{"formula": "AgCu", "sg": "R-3m", "xc": "GGA-PBEsol", "volume per atom [Å³/atom]": 14.3}
{"formula": "tetragonal GeMn4SiV2", "sg": "P4/mmm", "case": "P4/mmm atomic arrangement with 33% mixed pairs", "xc": "GGA-PBEsol", "volume per atom [Å³/atom]": 11.3}
{"formula": "monoclinic Cd2MgS6Zn3", "sg": "Pm", "xc": "r²SCAN", "volume per atom [Å³/atom]": 21.9}
{"formula": "monoclinic BaMnO8Sb2", "sg": "C2/m", "xc": "MACE-MPA-0 (machine-learned potential)", "volume per atom [Å³/atom]": 16.3}